Calculated properties

Crystal, Space group, Case, Method, Result
LaFeCoP2, I-4m2, -, rMS-RPBEl, density of states within about 0.2 eV of the Fermi energy 0.437 states/eV per atom
WMoRhCu, Pmmm, fixed WMoRhPt cell, MS2, density of states within about 0.2 eV of the Fermi energy 0.981 states/eV per atom; average vF 3.469 10⁵ m/s
Ta2Nb2MoP5, P-6m2, -, AM05, density of states within about 0.2 eV of the Fermi energy 0.274 states/eV per atom
half-Heusler MgPtSb, -, under biaxial strain of -0.5% in the (110) plane, LAK, density of states within about 0.2 eV of the Fermi energy 0.392 states/eV per atom; average vF 8.445 10⁵ m/s; strain-induced change in total energy 0.519 meV atom⁻¹; mean in-plane normal stress in the tension-positive convention -0.801 GPa
Ti4PtAg, P4/mmm, -, vdW-DF3-opt1, density of states within about 0.2 eV of the Fermi energy 0.590 states/eV per atom
Ta3Mo, Cmcm, fixed V3Mo cell, vdW-DF-cx, density of states within about 0.2 eV of the Fermi energy 0.742 states/eV per atom
Hf2CuB2, Cmmm, -, DFT-r2SCAN, density of states within about 0.2 eV of the Fermi energy 0.353 states/eV per atom; Drude plasma energy ħω_p averaged over directions 4.576 eV; (ρλ)_avg over directions 13.25 10⁻¹⁶ Ω m²
Ga4NP2Sb, P3m1, -, MN12-L, density of states within about 0.2 eV of the Fermi energy 0.102 states/eV per atom
ZrWTi2Si4, Pm, -, WC, density of states within about 0.2 eV of the Fermi energy 0.574 states/eV per atom
HfFeGa5, P4/mmm, -, DFT-PBEsol, density of states within about 0.2 eV of the Fermi energy 0.379 states/eV per atom
A15 Cr3Pt, Pm-3n, -, DFT-r2SCAN, density of states within about 0.2 eV of the Fermi energy 1.441 states/eV per atom
β-Sn, I41/amd, uniaxial strain ε = +0.5% along [001], r²SCAN-L, "density of states within about 0.2 eV of the Fermi energy 0.485 states/eV per atom; average vF 12.13 10⁵ m/s; strain-induced change in total energy 0.112 meV atom⁻¹; σ (uniaxial, tension positive) 0.248 GPa"